First-principles data

DFT-r2SCAN predicts that a Zn atom (bonded to 4 O; 3.71 Å from the defect) at an O vacancy holding one H (charge +1; as H on metal; the missing O was bonded to 3 In and 1 Ga; nearest metals In at 2.0 Å, In at 2.2 Å, In at 2.3 Å, Ga at 2.8 Å and Zn at 3.2 Å) in amorphous oxide with a metal composition of In:Ga:Zn = 3:1:2 (remark: not checked against measurements; a learned potential made the glass; without the cell's charged background, about 0.2 eV higher per unit of positive charge; with the core hole its sign may differ) has an initial-state Zn 1s binding-energy shift (relative to its element's mean in the defect-free film) of -0.04 eV and an initial-state Zn 1s binding-energy shift (relative to the same atom without the defect) of 0.07 eV.

DFT-r2SCAN predicts that a Zn atom (bonded to 4 O; 3.51 Å from the defect) at an O vacancy (charge +2; the missing O was bonded to 2 In, 1 Ga and 1 Zn; nearest metals In at 2.3 Å, In at 2.3 Å, Zn at 2.5 Å, Ga at 2.9 Å and In at 3.3 Å) in amorphous oxide with a metal composition of In:Ga:Zn = 5:1:3 (remark: not checked against measurements; a learned potential made the glass; the structure isn't a minimum in HSE06; includes a lasting rearrangement of the glass; without the cell's charged background, about 0.2 eV higher per unit of positive charge; with the core hole its sign may differ) has an initial-state Zn 1s binding-energy shift (relative to its element's mean in the defect-free film) of 0.13 eV and an initial-state Zn 1s binding-energy shift (relative to the same atom without the defect) of 0.10 eV.